When interstitial H (charge 0; spin moment 1 μB; 2.0 Å into the amorphous SiO2 from the interface; nearest its centre are H at 0.0 Å, H at 0.7 Å and O at 2.6 Å) in a stack of SiO2 on Si(111) is calculated with PBEsol on HSE06 geometries (remark: atoms' shifts narrowly missed their lab check; one small model of the interface; a bond of the stack has broken), the initial-state shift in the 1s binding energy of one oxygen atom caused by the defect centered 2.6 Å away is 0.00 eV, the initial-state shift in the 1s binding energy of one oxygen atom caused by the defect centered 2.8 Å away is 0.01 eV, the initial-state shift in the 1s binding energy of one oxygen atom caused by the defect centered 3.1 Å away is -0.01 eV, the defect-induced O 1s XPS binding energy shift in the initial-state approximation, averaged over 2 atoms located 3.2 Å from the center of the defect is 0.01 eV, the initial-state Si 2p core-level shift (CLS) in binding energy due to the defect for a single atom at 3.2 Å from its centre (lower in value of 2 inequivalent sites there) is 0.01 eV and the initial-state Si 2p core-level shift (CLS) in binding energy due to the defect for a single atom at 3.2 Å from its centre (higher in value of 2 inequivalent sites there) is 0.13 eV.
We ran PBEsol on HSE06 geometries on interstitial H (charge -1; 4.2 Å into the amorphous Al2O3 from the interface at the Ga face (0001) of GaN; nearest its centre are H at 0.0 Å, Al at 1.6 Å and Al at 2.1 Å) in a stack of GaN(0001)–Al2O3 interface structure (remark: atoms' shifts narrowly missed their lab check; one small model of the interface; the glass has partly ordered) and found that its initial-state shift in the 1s binding energy of one oxygen atom caused by the defect centered 2.6 Å away is -0.44 eV, its initial-state shift in the 1s binding energy of one oxygen atom caused by the defect centered 2.7 Å away is -0.51 eV, its initial-state shift in the 2p binding energy of one aluminum atom caused by the defect centered 2.8 Å away is -0.34 eV, its initial-state shift in the 1s binding energy of one oxygen atom caused by the defect centered 2.9 Å away is -0.15 eV, its initial-state shift in the 2p binding energy of one aluminum atom caused by the defect centered 2.9 Å away is -0.49 eV and its initial-state shift in the 2p binding energy of one aluminum atom caused by the defect centered 3.0 Å away is -0.07 eV.
We ran PBEsol on HSE06 geometries on an O vacancy with added N (charge -1; 0.3 Å into the monoclinic HfO2 from the interface; nearest its centre are N at 0.0 Å, Si at 1.7 Å and Hf at 2.1 Å) in a stack of monoclinic HfO2(001) on amorphous SiO2 (remark: atoms' shifts narrowly missed their lab check; one small model of the interface) and found that its initial-state shift in the 1s binding energy of one oxygen atom caused by the defect centered 3.4 Å away is -0.32 eV, its initial-state shift in the 1s binding energy of one oxygen atom caused by the defect centered 3.5 Å away is -0.30 eV, its initial-state shift in the 1s binding energy of one oxygen atom caused by the defect centered 3.6 Å away is -0.42 eV and its initial-state shift in the 4f binding energy of one hafnium atom caused by the defect centered 3.6 Å away is -0.38 eV.
When an O vacancy (charge 0; 5.6 Å into the amorphous ZrO2 from the interface; nearest its centre are Zr at 2.3 Å, O at 2.3 Å and Zr at 2.3 Å) in a stack of amorphous ZrO2 on amorphous Al2O3 is calculated with PBEsol on HSE06 geometries (remark: atoms' shifts narrowly missed their lab check; one small model of the interface), the initial-state O 1s core-level shift (CLS) in binding energy due to the defect for a single atom at 3.3 Å from its centre (higher in value of 2 inequivalent sites there) is 0.06 eV, the initial-state O 1s core-level shift (CLS) in binding energy due to the defect for a single atom at 3.5 Å from its centre (lower in value of 2 inequivalent sites there) is -0.07 eV, the initial-state O 1s core-level shift (CLS) in binding energy due to the defect for a single atom at 3.5 Å from its centre (higher in value of 2 inequivalent sites there) is 0.03 eV, the initial-state shift in the 3d binding energy of one zirconium atom caused by the defect centered 3.6 Å away is -0.01 eV and the initial-state shift in the 1s binding energy of one oxygen atom caused by the defect centered 3.6 Å away is 0.00 eV.
We ran PBEsol on r2SCAN geometries on interstitial O (1.5 Å outside the electrode's outer plane; nearest its centre are O at 0.0 Å, Hf at 2.0 Å and Mo at 2.0 Å) in a stack of monoclinic HfO2(010) between Mo(110) electrodes with 5.6 more O per nm² (remark: atoms' shifts narrowly missed their lab check; one small model of the interface) and found that its initial-state shift in the 1s binding energy of one oxygen atom caused by the defect centered 2.8 Å away is -0.06 eV, its initial-state shift in the 1s binding energy of one oxygen atom caused by the defect centered 3.0 Å away is -0.02 eV, its initial-state shift in the 3d binding energy of one molybdenum atom caused by the defect centered 3.1 Å away is -0.02 eV, its initial-state shift in the 3d binding energy of one molybdenum atom caused by the defect centered 3.2 Å away is 0.00 eV, its initial-state O 1s core-level shift (CLS) in binding energy due to the defect for a single atom at 3.3 Å from its centre (lower in value of 2 inequivalent sites there) is -0.06 eV and its initial-state O 1s core-level shift (CLS) in binding energy due to the defect for a single atom at 3.3 Å from its centre (higher in value of 2 inequivalent sites there) is 0.03 eV.
We ran PBEsol on HSE06 geometries on interstitial H (charge +1; 0.7 Å into the amorphous HfO2 from the interface; nearest its centre are H at 0.0 Å, O at 1.0 Å and O at 2.3 Å) in a stack of amorphous HfO2 on amorphous In3GaZn2O8 (remark: atoms' shifts narrowly missed their lab check; one small model of the interface) and found that its initial-state shift in the 1s binding energy of one oxygen atom caused by the defect centered 2.9 Å away is 0.11 eV, its initial-state shift in the 1s binding energy of one oxygen atom caused by the defect centered 3.0 Å away is 0.15 eV, its initial-state shift in the 2p binding energy of one gallium atom caused by the defect centered 3.0 Å away is 0.11 eV, its initial-state shift in the 3d binding energy of one indium atom caused by the defect centered 3.1 Å away is 0.14 eV, its initial-state shift in the 3d binding energy of one indium atom caused by the defect centered 3.2 Å away is 0.21 eV and its initial-state shift in the 1s binding energy of one oxygen atom caused by the defect centered 3.3 Å away is 0.03 eV.
We ran PBEsol on HSE06 geometries on an O vacancy (charge 0; 1.0 Å into the amorphous InGaZn4O7 from the interface; nearest its centre are Ga at 1.7 Å, Zn at 1.7 Å and O at 2.9 Å) in a stack of non-crystalline Al2O3 layer over a non-crystalline InGaZn4O7 underlayer (remark: atoms' shifts narrowly missed their lab check; one small model of the interface; includes a wider rearrangement of the stack; atoms move off their sites) and found that its initial-state ΔBE(O 1s) due to the defect (single atom, 2nd highest ΔBE of 3 site types 3.1 Å from defect center) is 0.35 eV, its defect-induced O 1s core-level binding energy shift (initial-state approximation, single atom at 3.1 Å from the defect centre, highest-valued of 3 groups there) is 0.71 eV, its initial-state shift in the 2p binding energy of one aluminum atom caused by the defect centered 3.2 Å away is 0.43 eV, its initial-state shift in the 1s binding energy of one oxygen atom caused by the defect centered 3.2 Å away is 0.07 eV, its initial-state shift in the 2p binding energy of one gallium atom caused by the defect centered 3.2 Å away is -0.28 eV and its defect-induced O 1s BE shift without final-state effects (one atom 3.4 Å from the defect center, 3rd highest signed value of the 3 site types there) is -0.44 eV.
We ran PBEsol on HSE06 geometries on interstitial H (charge -1; 1.2 Å into the amorphous SiO2 from the interface; nearest its centre are H at 0.0 Å, O at 1.0 Å and C at 1.7 Å) in a stack of SiO2 on (1-100) 4H-SiC (remark: atoms' shifts narrowly missed their lab check; one small model of the interface; its carriers may lie in a trap of the stack's own; the H stays a proton, with its electrons on the stack's own atoms) and found that its initial-state O 1s core-level shift (CLS) in binding energy due to the defect for a single atom at 3.4 Å from its centre (higher in value of 2 inequivalent sites there) is -0.47 eV, its initial-state shift in the 1s binding energy of one carbon atom caused by the defect centered 3.5 Å away is -0.63 eV and its initial-state shift in the 2p binding energy of one silicon atom caused by the defect centered 3.6 Å away is -0.44 eV.
We ran PBEsol on HSE06 geometries on an O vacancy (charge 0; 1.9 Å into the amorphous SiO2 from the interface; nearest its centre are Si at 1.2 Å, Si at 1.3 Å and O at 2.1 Å) in a stack of (100)-oriented orthorhombic Hf0.5Zr0.5O2 on amorphous SiO2 (remark: atoms' shifts narrowly missed their lab check; one small model of the interface; the alloy is an ordered stand-in) and found that its initial-state shift in the 1s binding energy of one oxygen atom caused by the defect centered 2.7 Å away is -0.08 eV, its defect-induced O 1s XPS binding energy shift in the initial-state approximation, averaged over 2 atoms located 3.3 Å from the center of the defect is -0.01 eV, its initial-state shift in the 2p binding energy of one silicon atom caused by the defect centered 3.3 Å away is 0.06 eV, its initial-state shift in the 1s binding energy of one oxygen atom caused by the defect centered 3.4 Å away is 0.04 eV, its initial-state shift in the 1s binding energy of one oxygen atom caused by the defect centered 3.5 Å away is 0.01 eV and its initial-state Si 2p core-level shift (CLS) in binding energy due to the defect for a single atom at 3.6 Å from its centre (lower in value of 2 inequivalent sites there) is -0.04 eV.
We ran PBEsol on r2SCAN geometries on interstitial N (0.3 Å outside the electrode's outer plane; nearest its centre are N at 0.0 Å, Ti at 2.0 Å and Ti at 2.1 Å) in a stack of HfO2 (amorphous) contacted on both sides by Ti3AlC(001) (remark: atoms' shifts narrowly missed their lab check; one small model of the interface; the stack's own moments are left out) and found that its initial-state O 1s core-level shift (CLS) in binding energy due to the defect for a single atom at 2.8 Å from its centre (lower in value of 2 inequivalent sites there) is -0.27 eV, its initial-state O 1s core-level shift (CLS) in binding energy due to the defect for a single atom at 2.8 Å from its centre (higher in value of 2 inequivalent sites there) is -0.06 eV, its initial-state O 1s core-level shift (CLS) in binding energy due to the defect for a single atom at 2.9 Å from its centre (lower in value of 2 inequivalent sites there) is -0.05 eV, its initial-state O 1s core-level shift (CLS) in binding energy due to the defect for a single atom at 2.9 Å from its centre (higher in value of 2 inequivalent sites there) is 0.02 eV, its initial-state shift in the 1s binding energy of one carbon atom caused by the defect centered 3.1 Å away is 0.00 eV and its initial-state shift in the 1s binding energy of one carbon atom caused by the defect centered 3.2 Å away is 0.01 eV.
When a Si dangling bond (backed by three Si) (charge -1; 0.2 Å into the Si from the Si/SiO2 interface at the channel's upper face; nearest its centre are Si at 0.0 Å, Si at 2.4 Å and Si at 2.4 Å) in a stack of ZrO2-on-SiO2 dielectric stack on the (001) surface of silicon is calculated with PBEsol on HSE06 geometries (remark: atoms' shifts narrowly missed their lab check; one small model of the interface), the initial-state shift in the 1s binding energy of one oxygen atom caused by the defect centered 4.4 Å away is -0.20 eV.
When an As dangling bond (backed by two Ga and one As) (charge -1; 1.2 Å into the GaAs from the interface; nearest its centre are As at 0.0 Å, Ga at 2.5 Å and As at 2.5 Å) in a stack of Al2O3/GaAs(001) stack (As-terminated substrate) is calculated with PBEsol on HSE06 geometries (remark: atoms' shifts narrowly missed their lab check; one small model of the interface), the initial-state contribution to the defect-induced O 1s binding-energy shift ΔEB, averaged over 2 atoms 3.3 Å from the defect center (algebraically higher of 2 distinct shifts at that distance) is -0.34 eV, the initial-state shift in the 2p binding energy of one aluminum atom caused by the defect centered 3.3 Å away is -0.27 eV, the initial-state shift in the 1s binding energy of one oxygen atom caused by the defect centered 3.4 Å away is -0.44 eV, the initial-state shift in the 2p binding energy of one aluminum atom caused by the defect centered 3.5 Å away is -0.38 eV, the defect-induced As 3d XPS binding energy shift in the initial-state approximation, averaged over 2 atoms located 3.8 Å from the center of the defect is -0.26 eV and the initial-state shift in the 2p binding energy of one aluminum atom caused by the defect centered 4.0 Å away is -0.29 eV.
When an O vacancy (charge +1; spin moment 1 μB; 3.5 Å into the amorphous La2O3 from the interface; nearest its centre are O at 2.4 Å, La at 2.5 Å and La at 2.5 Å) in a stack of non-crystalline La2O3 layer over a non-crystalline HfO2 underlayer is calculated with PBEsol on HSE06 geometries (remark: atoms' shifts narrowly missed their lab check; one small model of the interface), the initial-state shift in the 1s binding energy of one oxygen atom caused by the defect centered 4.3 Å away is 0.12 eV.
When an O vacancy (charge 0; 1.7 Å into the amorphous SiO2 from the SiO2/Hf0.5Zr0.5O2 interface nearest the channel's lower face; nearest its centre are Si at 1.4 Å, Si at 1.5 Å and O at 2.4 Å) in a stack of Hf0.5Zr0.5O2-on-SiO2 dielectric stack on the (001) surface of silicon is calculated with PBEsol on HSE06 geometries (remark: atoms' shifts narrowly missed their lab check; one small model of the interface), the initial-state ΔBE(O 1s) due to the defect (single atom, 2nd highest ΔBE of 3 site types 2.8 Å from defect center) is 0.04 eV, the defect-induced O 1s core-level binding energy shift (initial-state approximation, single atom at 2.8 Å from the defect centre, highest-valued of 3 groups there) is 0.11 eV, the initial-state shift in the 2p binding energy of one silicon atom caused by the defect centered 2.9 Å away is -0.05 eV, the initial-state shift in the 1s binding energy of one oxygen atom caused by the defect centered 3.1 Å away is 0.05 eV, the initial-state shift in the 1s binding energy of one oxygen atom caused by the defect centered 3.2 Å away is 0.04 eV and the initial-state shift in the 3d binding energy of one zirconium atom caused by the defect centered 3.5 Å away is -0.01 eV.
When an O vacancy with added 2 H (charge +4; 2.0 Å into the amorphous InGaZn4O7 from the interface; nearest its centre are H at 0.8 Å, O at 1.3 Å and O at 1.5 Å) in a stack of non-crystalline HfO2 layer over a non-crystalline InGaZn4O7 underlayer is calculated with PBEsol on HSE06 geometries (remark: atoms' shifts narrowly missed their lab check; one small model of the interface; includes a wider rearrangement of the stack; the passivant doesn't stay bonded at the defect), the initial-state shift in the 1s binding energy of one oxygen atom caused by the defect centered 1.3 Å away is 0.57 eV, the initial-state shift in the 1s binding energy of one oxygen atom caused by the defect centered 1.5 Å away is 1.49 eV, the initial-state shift in the 2p binding energy of one zinc atom caused by the defect centered 1.6 Å away is 0.18 eV, the initial-state shift in the 1s binding energy of one oxygen atom caused by the defect centered 2.4 Å away is 0.48 eV, the initial-state Zn 2p core-level shift (CLS) in binding energy due to the defect for a single atom at 2.5 Å from its centre (lower in value of 2 inequivalent sites there) is 0.30 eV and the initial-state Zn 2p core-level shift (CLS) in binding energy due to the defect for a single atom at 2.5 Å from its centre (higher in value of 2 inequivalent sites there) is 0.51 eV.
We ran PBEsol on HSE06 geometries on a Si dangling bond (backed by three Si) (charge -1; 0.2 Å into the Si from the Si/SiO2 interface at the channel's upper face; nearest its centre are Si at 0.0 Å, Si at 2.4 Å and Si at 2.4 Å) in a stack of Al2O3-on-SiO2 dielectric stack on the (001) surface of silicon (remark: atoms' shifts narrowly missed their lab check; one small model of the interface) and found that its initial-state shift in the 1s binding energy of one oxygen atom caused by the defect centered 3.9 Å away is -0.25 eV, its defect-induced Si 2p XPS binding energy shift in the initial-state approximation, averaged over 2 atoms located 3.9 Å from the center of the defect is -0.37 eV, its defect-induced O 1s XPS binding energy shift in the initial-state approximation, averaged over 2 atoms located 4.0 Å from the center of the defect is -0.29 eV, its initial-state shift in the 2p binding energy of one silicon atom caused by the defect centered 4.0 Å away is -0.37 eV, its initial-state shift in the 2p binding energy of one silicon atom caused by the defect centered 4.1 Å away is -0.35 eV and its initial-state shift in the 2p binding energy of one silicon atom caused by the defect centered 4.2 Å away is -0.30 eV.
When an O vacancy with added 2 H (charge +2; 6.8 Å into the amorphous InGaZnO4 from the interface; nearest its centre are H at 0.5 Å, In at 1.8 Å and H at 1.9 Å) in a stack of amorphous Al2O3 on amorphous InGaZnO4 is calculated with PBEsol on HSE06 geometries (remark: atoms' shifts narrowly missed their lab check; one small model of the interface; includes a wider rearrangement of the stack; atoms move off their sites), the initial-state shift in the 1s binding energy of one oxygen atom caused by the defect centered 3.7 Å away is 1.01 eV, the initial-state shift in the 1s binding energy of one oxygen atom caused by the defect centered 3.8 Å away is 0.39 eV, the initial-state shift in the 3d binding energy of one indium atom caused by the defect centered 3.8 Å away is 0.59 eV, the initial-state shift in the 1s binding energy of one oxygen atom caused by the defect centered 4.0 Å away is 0.44 eV, the initial-state shift in the 3d binding energy of one indium atom caused by the defect centered 4.3 Å away is 0.43 eV and the initial-state shift in the 2p binding energy of one gallium atom caused by the defect centered 4.4 Å away is 0.61 eV.
When an O vacancy (charge -2; spin moment 2 μB; 5.1 Å into the amorphous HfO2 from the interface; nearest its centre are Hf at 1.9 Å, Hf at 2.2 Å and Hf at 2.2 Å) in a stack of non-crystalline HfO2 layer over a non-crystalline Al2O3 underlayer is calculated with PBEsol on HSE06 geometries (remark: atoms' shifts narrowly missed their lab check; one small model of the interface; includes a wider rearrangement of the stack), the initial-state shift in the 1s binding energy of one oxygen atom caused by the defect centered 3.3 Å away is -0.48 eV, the initial-state shift in the 1s binding energy of one oxygen atom caused by the defect centered 3.6 Å away is -0.31 eV and the defect-induced Hf 4f XPS binding energy shift in the initial-state approximation, averaged over 2 atoms located 3.8 Å from the center of the defect is -0.12 eV.
When an O vacancy (charge 0; 1.8 Å into the amorphous SiO2 from the interface; nearest its centre are Si at 1.3 Å, Si at 1.6 Å and O at 2.2 Å) in a stack of amorphous SiO2 on monolayer MoS2 is calculated with PBEsol on HSE06+D3(BJ) geometries (remark: atoms' shifts narrowly missed their lab check; one small model of the interface), the initial-state O 1s core-level shift (CLS) in binding energy due to the defect for a single atom at 2.7 Å from its centre (higher in value of 2 inequivalent sites there) is -0.03 eV, the initial-state shift in the 2p binding energy of one silicon atom caused by the defect centered 3.3 Å away is -0.14 eV, the initial-state shift in the 1s binding energy of one oxygen atom caused by the defect centered 3.3 Å away is -0.05 eV, the initial-state shift in the 2p binding energy of one silicon atom caused by the defect centered 3.5 Å away is 0.02 eV, the initial-state shift in the 2p binding energy of one silicon atom caused by the defect centered 3.6 Å away is -0.08 eV and the initial-state shift in the 2p binding energy of one sulfur atom caused by the defect centered 3.6 Å away is 0.01 eV.
When an O vacancy with added S (charge 0; 0.6 Å into the amorphous Al2O3 from the interface; nearest its centre are S at 0.0 Å, Al at 2.3 Å and Al at 2.3 Å) in a stack of non-crystalline Al2O3 layer over a non-crystalline InGa3Zn2O8 underlayer is calculated with PBEsol on HSE06 geometries (remark: atoms' shifts narrowly missed their lab check; one small model of the interface; includes a wider rearrangement of the stack), the initial-state shift in the 1s binding energy of one oxygen atom caused by the defect centered 2.9 Å away is -1.02 eV, the defect-induced O 1s BE shift without final-state effects (one atom 3.0 Å from the defect center, 3rd highest signed value of the 3 site types there) is -0.07 eV, the initial-state ΔBE(O 1s) due to the defect (single atom, 2nd highest ΔBE of 3 site types 3.0 Å from defect center) is 0.03 eV, the initial-state O 1s binding-energy shift caused by the defect (mean over 2 atoms 3.0 Å from the defect's centre, the highest in value of 3 sorts there) is 0.30 eV, the initial-state shift in the 1s binding energy of one oxygen atom caused by the defect centered 3.1 Å away is 0.40 eV and the defect-induced O 1s XPS binding energy shift in the initial-state approximation, averaged over 2 atoms located 3.2 Å from the center of the defect is -0.07 eV.
When Sn on Ga's site with added H (charge +2; 2.3 Å into the amorphous InGa3Zn2O8 from the interface; nearest its centre are O at 1.3 Å, O at 1.8 Å and O at 2.2 Å) in a stack of non-crystalline HfO2 layer over a non-crystalline InGa3Zn2O8 underlayer is calculated with PBEsol on HSE06 geometries (remark: atoms' shifts narrowly missed their lab check; one small model of the interface; includes a wider rearrangement of the stack; atoms move off their sites), the initial-state shift in the 1s binding energy of one oxygen atom caused by the defect centered 1.3 Å away is -0.03 eV, the initial-state shift in the 1s binding energy of one oxygen atom caused by the defect centered 1.8 Å away is 0.61 eV, the initial-state O 1s core-level shift (CLS) in binding energy due to the defect for a single atom at 2.2 Å from its centre (lower in value of 2 inequivalent sites there) is 0.04 eV, the initial-state O 1s core-level shift (CLS) in binding energy due to the defect for a single atom at 2.2 Å from its centre (higher in value of 2 inequivalent sites there) is 0.50 eV, the initial-state Ga 2p core-level shift (CLS) in binding energy due to the defect for a single atom at 2.2 Å from its centre (lower in value of 2 inequivalent sites there) is -0.19 eV and the initial-state Ga 2p core-level shift (CLS) in binding energy due to the defect for a single atom at 2.2 Å from its centre (higher in value of 2 inequivalent sites there) is 0.33 eV.